Computed values

Task: estimate the DFT-LDA result for NbNi2Pt3Al2 [P3m1].
Answer: density of states within about 0.2 eV of the Fermi energy 0.531 states/eV per atom

Task: estimate the r²SCAN result for tetragonal AlPd3Mn2 [P4mm, No. 99] (↑↓↑↓ spin stacking of (110) planes) (remark: doubtful: it includes the strain energy of another functional's geometry).
Answer: total energy relative to the ferromagnetically initialized calculation 60.96 meV per Mn atom

Q: What does HSE give for Al2B6N5P3 [P3m1]?
A: The theoretical lowest direct bandgap is 1.897 eV.

Q: What does GFN1-xTB (tight binding) give for monoclinic MoWNbSe6 [Cm, No. 8] (under 2 GPa)?
A: The mean atomic volume is 17.8 A^3/atom.